First-principles data

As measured, CdTe (F-43m) has a shear modulus of 14.2 GPa, a Young's modulus of 36.5 GPa (polycrystal, 298 K, hot-pressed Irtran), a C11 of 53.51 GPa (zincblende, 298 K), a C12 of 36.8 GPa (298 K), a C44 of 19.94 GPa (zincblende, 298 K) and a Poisson's ratio of 0.4. PET-MAD-S 1.6 (machine-learned potential) predicts that zincblende CdTe has a Hill shear modulus of 9.15 GPa, an E_Hill of 25.36 GPa, an elastic tensor component C11 of 43.36 GPa, an elastic tensor component C12 of 33.72 GPa, an elastic tensor component C44 of 14.03 GPa and a Poisson's ratio (Voigt–Reuss–Hill average) of 0.386.
PBEsol gives ordered K0.4Na0.6Cl (I4/mmm, #139) a Hill shear modulus of 11.94 GPa, an E_Hill of 30.18 GPa, an elastic tensor component C11 of 35.38 GPa, an elastic tensor component C12 of 19.37 GPa and an elastic tensor component C13 of 8.24 GPa.
PBEsol gives ordered SnS1.5Se0.5 (R-3m, #166) a Hill shear modulus of 25.51 GPa, an E_Hill of 63.04 GPa, an elastic tensor component C11 of 74.91 GPa, an elastic tensor component C12 of 21.68 GPa, an elastic tensor component C13 of 19.64 GPa and an elastic tensor component C33 of 86.23 GPa.
r2SCAN+rVV10 predicts that Zn3Hg3TeS2Se3 (P31m, #157) has a Hill shear modulus of 19.11 GPa, an E_Hill of 51.75 GPa, a maximum zone-centre vibrational frequency of the computational cell of 299.3 cm^-1, a Poisson's ratio (Voigt–Reuss–Hill average) of 0.354, a longitudinal sound velocity v_l (polycrystalline) of 3.551 km s⁻¹ and a speed of sound (shear waves, polycrystal) of 1.687 km s⁻¹.